DFT results

compound & symmetry & case & functional & remark & result & experiment \\
\hline
monoclinic CuF₆Mn₂ & No. 12 & - & r2SCAN+U & - & volume 12.2 Å³/atom & - \\
orthorhombic manganese monoxide (MnO) & No. 29 & - & r2SCAN+U & - & largest atomic moment 4.02 μB; magnetisation 0.00 T; lead of parallel spins over the best other order -131 meV per magnetic atom & MnO (Fm-3m): ordered moment 4.79 μB (for Mn) \\
rhombohedral MoNbSn₂ & No. 166 & - & r²SCAN & - & energy of formation -0.01 eV/atom & - \\
triclinic BaCsF₂₂H₆NSi₂ & No. 1 & - & r²SCAN & - & bulk modulus 16 GPa & - \\
monoclinic Fe₆O₈(OH)₂·H₂O & No. 5 & - & r2SCAN+U+rVV10 & - & largest atomic moment 3.93 μB; magnetisation 0.00 T; lead of parallel spins over the best other order -223 meV per magnetic atom & - \\
Sr2IrO5 & P21/c & - & HSE & - & computed least direct gap 2.10 eV; density 6.81 g/cm³; energy above competing phases 2 meV/atom & - \\
monoclinic Ga₄HNb₆ & No. 6 & - & r²SCAN & - & energy of formation -0.46 eV/atom & - \\
triclinic GeS₄Te & No. 1 & - & r2SCAN+rVV10 & - & density 3.19 g/cm³; energy above competing phases 80 meV/atom; cohesive energy 3.26 eV/atom & - \\
monoclinic La₂NPSe₄ & No. 4 & - & r2SCAN+rVV10 & - & volume 24.7 Å³/atom & - \\
orthorhombic O₁₆Ru₇Sn & No. 65 & double counting: fixed, bands: pbesol, kelvin: 600 & PBEsol+DMFT at 600 K with a fixed double counting & - & magnetic ions' share of the states at the poorer edge of the gap by DMFT, taken as 0 if there is no gap or a wide band sets it 0.00 % & - \\
orthorhombic lithium gallium telluride (LiGaTe₂) & No. 33 & - & r2SCANh & - & energy of formation -0.78 eV/atom & - \\
monoclinic As₂Cr₂Cu & No. 11 & - & r2SCAN+rVV10 & - & density 6.80 g/cm³; states at Fermi level 0.31 per eV per atom & - \\
tetragonal Cu₂F₈NaSc & No. 97 & double counting: following, bands: r2scan, kelvin: 600 & r2SCAN+DMFT at 600 K, paramagnetic & - & paramagnet's largest lasting local moment along one axis by DMFT 0.94 μB; largest instantaneous local moment along one axis by DMFT 0.98 μB & - \\
MgSiO2(CO3) & P1 & - & r2SCAN+rVV10 & - & volume 10.9 Å³/atom & - \\
monoclinic OSc₃Zr(42-1) surface & No. 8 & - & r²SCAN & - & surface energy 1.48 J/m2 & - \\
orthorhombic O₆TeW & No. 74 & - & an optimally tuned hybrid with spin-orbit coupling & - & computed band gap 4.54 eV & - \\
orthorhombic CuMn₂O₅Sr & No. 62 & - & PET-OMat, harmonic, on a structure that the potential relaxed and DFT didn't & - & lowest optical phonon at Γ (negative if imaginary) by a learned potential 78 cm⁻¹; highest phonon at Γ without the LO shift by a learned potential 618 cm⁻¹; lowest phonon among the waves that double the cell (negative if imaginary) by a learned potential 43 cm⁻¹; most imaginary phonon (negative, or 0 if there is none) by a learned potential 0 cm⁻¹; top of the phonon spectrum by a learned potential 619 cm⁻¹; mean phonon frequency by a learned potential 307 cm⁻¹ & - \\
Hf4S5 & Cm & - & r2SCAN+rVV10 & - & density 8.77 g/cm³; energy above competing phases 15 meV/atom; cohesive energy 6.43 eV/atom; states at Fermi level 0.27 per eV per atom & - \\
monoclinic Cu₃O₅Zn₂ & No. 5 & - & r²SCAN & the magnetic order is undecided & net moment 0.10 μB/atom & - \\
Cu4OsNb3O12 & R-3 & - & r2SCAN+U & - & energy of formation -1.90 eV/atom & - \\
rock-salt zinc(II) oxide & - & - & GGA-PBEsol & - & energy of formation -1.36 eV/atom & ZnO (wurtzite, P63mc): formation enthalpy -1.803 eV/atom \\
tetragonal AsMn₄Po₂ & No. 139 & - & r²SCAN & - & energy above competing phases 62 meV/atom; states at Fermi level 0.37 per eV per atom & - \\
zinc-blende Ge₀.₅Si₀.₅ & No. 216 & - & HSE & - & computed band gap 1.08 eV & Ge0.5Si0.5 (alloy, amorphous): optical gap 1.45 eV (film, hydrogenated a-Si,Ge:H, about 50 at.% Ge, glow discharge, Tauc plot) \\
Sr3NiPd8 & P-6m2 & (10-11) surface & GGA-PBEsol & - & surface energy 1.34 J/m2 & - \\
Sr2ScGe & I4/mmm & - & r²SCAN & - & cohesive energy 3.37 eV/atom & - \\
CoNi3Ge2 & P21/m & - & r²SCAN & - & energy of formation -0.18 eV/atom & - \\
AgBiS & Pnma & - & r2SCAN+rVV10 & - & volume 27.6 Å³/atom & - \\
orthorhombic AsCoFMn & No. 59 & - & r2SCAN+rVV10 & - & volume 15.0 Å³/atom & - \\
hexagonal barium cuprate (BaCuO₂) & No. 191 & - & r2SCAN+U & - & energy of formation -1.63 eV/atom & - \\
Cs2Cd3S6 & C2/c & - & r2SCAN+rVV10 & - & shear modulus 10 GPa; Young's modulus 27 GPa & - \\
Sr2YCoO5 & P-1 & - & r2SCAN+U & - & energy above competing phases 24 meV/atom & - \\
rhombohedral FeGeNi₄O₈ & No. 160 & - & r2SCAN+U & - & volume 10.1 Å³/atom & - \\